Simulation summary

Calculations on CuS (P4_2/mmc) (+3% uniaxial deformation along [110]) with r²SCAN yield an average Poisson strain of -1.528 %.

With GGA-PBE, we obtain for GaAl2B2N5 (R3m) (-2.4% uniaxial strain along [0001]) an average Poisson strain of 0.450 %.